| crystal | symmetry | functional | atomic volume [Å³/atom] |
|---|---|---|---|
| Cu₃Au₂Sn | C2/m | DFT-HSE06 | 16 |